With HSE06, we obtain for a neutral vacant W site (site 3 of 4) in N3TaW2 (P3m1) (48-atom simulation cell) a density of electronic states g(E) within roughly 0.4 eV on either side of the Fermi level of 0.353 states/eV per atom.
Calculations on N3NbZr3 (Cmcm) with HSE06 yield a density of electronic states g(E) within roughly 0.4 eV on either side of the Fermi level of 0.377 states/eV per atom.
With r²SCAN, we obtain for V substituting for Ti (site 1 of 2) in Ti3Ni13 (P-6m2) (11.1% V) a density of electronic states g(E) within roughly 0.4 eV on either side of the Fermi level of 0.787 states/eV per atom, a degree of spin polarisation around EF of -48.24 %, a net μ_spin per cell of 9.002 μ_B and a largest single-site spin moment (m_max) of 0.941 μ_B.
Calculations on substitutional Sb on the Sn site in NbS10Sn2V2 (P-3m1) (1 of 6 replaced) with rVV10 yield a density of electronic states g(E) within roughly 0.4 eV on either side of the Fermi level of 0.519 states/eV per atom, a degree of spin polarisation around EF of 56.07 %, a net μ_spin per cell of 6.753 μ_B and a largest single-site spin moment (m_max) of 1.158 μ_B.
Calculations on Zr substituting for La in LaNi4Si (Cmmm) (1 in 6) with PBEsol yield a density of electronic states g(E) within roughly 0.4 eV on either side of the Fermi level of 0.635 states/eV per atom.
Calculations on α-CTa2 with HSE06 yield a density of electronic states g(E) within roughly 0.4 eV on either side of the Fermi level of 0.204 states/eV per atom.
With optPBE-vdW, we obtain for P substituting for As in BaRh2GaAs (I4mm) (1 in 5) a density of electronic states g(E) within roughly 0.4 eV on either side of the Fermi level of 0.343 states/eV per atom.
With PBEsol, we obtain for a neutral vacant Au site in AuGeLi2 (F-43m) (32-atom simulation cell) a density of electronic states g(E) within roughly 0.4 eV on either side of the Fermi level of 0.272 states/eV per atom.
With MS-B86bl, we obtain for substitutional Mg on the Bi site in AuBiPdPt (F-43m) (1 of 8 replaced) a density of electronic states g(E) within roughly 0.4 eV on either side of the Fermi level of 0.444 states/eV per atom.
With r²SCAN, we obtain for Al4Ca2LaSi4Y (C2/m) a density of electronic states g(E) within roughly 0.4 eV on either side of the Fermi level of 0.382 states/eV per atom, a polycrystalline shear modulus in the Voigt-Reuss-Hill approximation of 50.03 GPa, a Hill Young's modulus EH of 120.9 GPa, a formation energy referenced to the P-3m1 phases of CaLaAl2Si2 and CaYAl2Si2 of 6.126 meV per atom, a νH of 0.208 and a polycrystalline longitudinal sound velocity of 6.395 km s⁻¹.
Calculations on substitutional Pb on the Au site in AgAuCa2 (Fm-3m) (1 of 8 replaced) with LDA yield a density of electronic states g(E) within roughly 0.4 eV on either side of the Fermi level of 0.595 states/eV per atom.
With PBEsol, we obtain for substitutional Cl on the Se site (site 2 of 2) in In5Se6 (C2/m) (16.7% Cl doping) a density of electronic states g(E) within roughly 0.4 eV on either side of the Fermi level of 0.119 states/eV per atom.
Calculations on substitutional Cl on the Te site (site 2 of 2) in AsLa4Te3 (Cmmm) (1 of 12 replaced) with PBEsol yield a density of electronic states g(E) within roughly 0.4 eV on either side of the Fermi level of 0.562 states/eV per atom.
With HSE03, we obtain for IrSnZr (P-62c) a density of electronic states g(E) within roughly 0.4 eV on either side of the Fermi level of 0.289 states/eV per atom.
With r²SCAN+SOC, we obtain for a neutral Ti-on-W antisite defect in MoTaTiW (F-43m) (32-atom simulation cell) a density of electronic states g(E) within roughly 0.4 eV on either side of the Fermi level of 1.163 states/eV per atom.
Calculations on a neutral S vacancy in Hf2TiS2Se4 (P-3m1) (36-atom cell) with r²SCAN (remark: doubtful: the average over energy may be far from the value at the Fermi level itself, and can even change the other way) yield a density of electronic states g(E) within roughly 0.4 eV on either side of the Fermi level of 0.300 states/eV per atom.
With r²SCAN, we obtain for ScPd6Sb (P4/mmm) a density of electronic states g(E) within roughly 0.4 eV on either side of the Fermi level of 0.396 states/eV per atom.
With HSE06, we obtain for SrCaPt6Ga4 (P6/mmm) (remark: doubtful) a density of electronic states g(E) within roughly 0.4 eV on either side of the Fermi level of 0.185 states/eV per atom.
With PBEsol, we obtain for substitutional Ta on the Pt site in Cu3Au-type Cu3Pt (1 of 8 replaced) a density of electronic states g(E) within roughly 0.4 eV on either side of the Fermi level of 0.451 states/eV per atom.
With SCAN+rVV10, we obtain for CoPdGe4 (R-3m) a density of electronic states g(E) within roughly 0.4 eV on either side of the Fermi level of 0.367 states/eV per atom.
With HSE06, we obtain for a neutral vacant Ge site (3-fold site) in C5Ge2Si5 (P3m1) (48-atom simulation cell) a density of electronic states g(E) within roughly 0.4 eV on either side of the Fermi level of 0.159 states/eV per atom.
Calculations on Y3AgGa12 (P4/mmm) with r²SCAN+D3(BJ)-ATM yield a density of electronic states g(E) within roughly 0.4 eV on either side of the Fermi level of 0.315 states/eV per atom.
With HSE06, we obtain for a neutral vacant Mg site in BaMg4Sr (F-43m) (24-atom simulation cell) a density of electronic states g(E) within roughly 0.4 eV on either side of the Fermi level of 0.716 states/eV per atom.
Calculations on a neutral Pd-on-Mg antisite defect in MgPd6Sc (P4/mmm) (32-atom simulation cell) with PBEsol yield a density of electronic states g(E) within roughly 0.4 eV on either side of the Fermi level of 0.860 states/eV per atom.
With AM05, we obtain for AgCu3Ni2Sn2 (C2/m) a density of electronic states g(E) within roughly 0.4 eV on either side of the Fermi level of 0.380 states/eV per atom.
With r²SCAN+SOC, we obtain for AgCuIrMg3Y3 (P3) a density of electronic states g(E) within roughly 0.4 eV on either side of the Fermi level of 0.708 states/eV per atom.
Calculations on K substituting for La (next to 4 Cu, 10 Ge and 1 Pt) in La2PtCuGe4 (C2) (1 in 8) with HSE06 yield a density of electronic states g(E) within roughly 0.4 eV on either side of the Fermi level of 0.274 states/eV per atom.
With LDA, we obtain for Hf substituting for Nb (site 2 of 7) in Ti3Nb13 (Amm2) (7.69% Hf) a density of electronic states g(E) within roughly 0.4 eV on either side of the Fermi level of 1.523 states/eV per atom.
Calculations on a neutral Rh vacancy (next to 12 Rh) in Rh3Cu (P-6m2) (36-atom cell) with r²SCAN+SOC (remark: doubtful: the average over energy may be far from the value at the Fermi level itself, and can even change the other way) yield a density of electronic states g(E) within roughly 0.4 eV on either side of the Fermi level of 1.385 states/eV per atom.
With PBEsol, we obtain for substitutional As on the P site (site 1 of 4) in Al5P4Sb (R3m) (1 of 12 replaced) a density of electronic states g(E) within roughly 0.4 eV on either side of the Fermi level of 0.059 states/eV per atom.
With r²SCAN, we obtain for Pd2Cu2Sn (C2/m) a density of electronic states g(E) within roughly 0.4 eV on either side of the Fermi level of 0.354 states/eV per atom.
With HSE06, we obtain for a neutral vacant Bi site (site 1 of 4) in Bi8Ca4Ni3 (P-4m2) (30-atom simulation cell) (remark: doubtful: the cells may differ in a second way, such as a distortion that only some of them made, so their differences needn't come from the stated change) a density of electronic states g(E) within roughly 0.4 eV on either side of the Fermi level of 0.432 states/eV per atom.